Simulation summary

Within rMS-RPBEl, Ag5Pd5Sn2 [Pmma, #51] ((2+2) SL) (remark: doubtful: it includes the strain energy of another functional's geometry) is found to have a formation energy of -0.2 eV/atom.
Within LDA, Sc2C3N6 [C2/m] (remark: doubtful: it includes the strain energy of another functional's geometry) is found to have a formation energy of -1.0 eV/atom.
Within WC, AgHgGa2O4 [P-6m2] (remark: doubtful: it includes the strain energy of another functional's geometry) is found to have a formation energy of -1.3 eV/atom.
Within AM05, Ti2Si [P4/nmm] (remark: doubtful: it includes the strain energy of another functional's geometry) is found to have a formation energy of -0.7 eV/atom.
Within SCAN+rVV10, AuF2 [Immm] (remark: doubtful: it includes the strain energy of another functional's geometry) is found to have a formation energy of -0.9 eV/atom.
HfNbSi2C4 [Pm] (2 + 2 superlattice) was studied in PET-MAD-S 1.6 (machine-learned potential), where its formation energy equals -0.2 eV/atom.
LaAlTe2 [Pm, #6] was studied in r²SCAN, where its formation energy equals -1.2 eV/atom.
In experiments on CrB (Cmcm), the formation enthalpy is -75.4 kJ/mol (orthorhombic). CrB [Cmcm] was studied in GGA-PBEsol, where its formation energy equals -0.6 eV/atom.
Within GGA-PBEsol, Sr2SbBr [R-3m, #166] is found to have a formation energy of -1.5 eV/atom.
Within r²SCAN, Ni3Pd3Sn2 [Pmm2, #25] ((1+1) SL) is found to have a formation energy of -0.2 eV/atom.
W2RuAg [P4/mmm, #123] was studied in RPA@r2SCAN, where its formation energy equals 0.5 eV/atom.
ordered Cd0.5Hg0.5CN2 [R-3m, #166] ((1+1) SL) was studied in PET-MAD-S 1.6 (machine-learned potential), where its formation energy equals 0.2 eV/atom.
Within HSE, ordered Sr0.5Ca0.5AgAs [P-3m1, #164] is found to have a formation energy of -0.9 eV/atom.
ordered Pt2AgIn0.5Ga0.5 [P4/mmm, #123] ((1+1) SL) was studied in WC (remark: doubtful: it includes the strain energy of another functional's geometry), where its formation energy equals -0.3 eV/atom.
Within GGA-PBEsol, CdInSbSe [R3m, #160] is found to have a formation energy of -0.3 eV/atom.
molybdenum monoarsenide [I4_1md, #109] was studied in RPA@r2SCAN, where its formation energy equals -0.3 eV/atom.